Simulation summary

## F_O in amorphous In-Ga-Zn-O (In:Ga:Zn = 4:1:1)
DFT-r2SCAN results
remark: a learned potential made the glass; not checked against measurements; the sites that gave a value needn't be typical; some of the neutral vacancies are shallow in r2SCAN, and may ionise in a larger cell
standard deviation over sites of the Fermi level, counted upwards from the conduction band minimum, at which the ion takes two electrons and parts into a neutral O vacancy and a distant ion (charge +1): 0.10 eV